Computed values

At the r²SCANh level, BeSiAs₂ (space group #33) shows a magnetic moment of 0.00 μ_B/atom.